{"compound": "MgHfPtPd", "space_group": "F-43m", "system": "neutral Pt-on-Mg antisite, 32-atom cell", "method": "HSE", "density of states N(E) averaged over approximately E_F ± 0.4 eV [states/eV per atom]": 0.447}
{"compound": "Co2B", "space_group": "I4/mcm, no. 140", "system": "Si incorporated on the Co sublattice, 6.25% Si-doped", "method": "GGA-PBEsol", "density of states N(E) averaged over approximately E_F ± 0.4 eV [states/eV per atom]": 0.978, "spin polarization near the Fermi level [%]": -38.14, "net spin magnetisation per cell [Bohr magnetons]": 10.9, "maximum site-projected spin moment [Bohr magnetons]": 1.154}